RPBE gives the (201) tetragonal Yb2Cu2In surface in P4/mbm, tetragonal a RPBE energy of CH4 fragments coadsorbed on neighboring sites of 0.64 eV.
r2SCAN+rVV10 predicts that orthorhombic Zr2Ga2SiTe in Cmcm, orthorhombic has a heat of formation of -0.70 eV per atom.
r2SCAN gives hexagonal Y2B2Cl in P-6m2, hexagonal a volume per atom of 15.7 Å^3/atom.
r2SCAN predicts that tetragonal AcPdGaSi2 in I4mm, tetragonal has a volume per atom of 20.0 Å^3/atom.
Our DFT code (PBE) predicts that the NbN/AlN/GaN structure at +0% strain with an 8-monolayer-thick barrier and In in channel monolayer 4 (remark: planes in order from the GaN) has a sheet concentration Ns of 23.4 10¹²/cm², an average potential barrier height of 1.60 eV, a minimum rumpling of a nitride plane of 0.58 Å, a depth of the two-dimensional electron gas of 7.87 Å and a subband spacing of 0.999 eV.
r2SCAN gives hydrogen in an interstitial position in hexagonal La2NdAl6 in P6/mmm, hexagonal (remark: 4f moments left out) a binding energy of an extra hydrogen atom to the host lattice of 0.45 eV, a relaxation volume Ω_rel of an interstitial hydrogen atom of -28.3 Å^3 and a change in total magnetization of the cell upon insertion of one H atom of 0.00 μ_B.
VASP (PBEsol with hybrid band edges) gives silicon grown at 400 °C under a hydrogen partial pressure of 10^−3.5 bar with aluminum and antimony concentrations of 10^18.61 and 10^18.6 cm⁻³ respectively a log₁₀(p/cm⁻³) of 16.88, an acceptor transition level relative to the VBM of 0.0327 eV, a log10 of the solubility limit in cm⁻³ of 13.93 and a chemical potential excess over saturation of 0.305 eV.
r2SCAN (on a learned potential's structures, which DFT didn't relax again where its forces were small, with any size correction from that potential's own relaxations) predicts that orthorhombic CaB4O7 in Pmn2_1, orthorhombic (ion: Cu, by: interstitial, directions: 1) has a Cu interstitial migration energy Em of 1.48 eV.
PBE gives hydrogen in an interstitial position in tetragonal Pd3Tl in I4/mmm, tetragonal a binding energy of an extra hydrogen atom to the host lattice of 0.50 eV, a relaxation volume Ω_rel of an interstitial hydrogen atom of 2.1 Å^3 and a change in total magnetization of the cell upon insertion of one H atom of 0.00 μ_B.
HSE (33% exact exchange) defect energies in mass action predicts that Be-doped GaAs (10^19.21 cm⁻³) grown at 950 °C with an anion share of 0.41 has a log₁₀(p/cm⁻³) of 19.21, a log10 of the compensating charge density in e/cm³ of 14.35 and a chemical potential excess over saturation of -0.410 eV.
r2SCAN+rVV10 predicts that the (001) surface of PbSe3 in I4/mcm has a surface energy of 0.16 J m⁻².
r2SCAN gives Mg2NbIr3Sb3 in Imm2 a net magnetic moment μ of 0.00 μB/atom.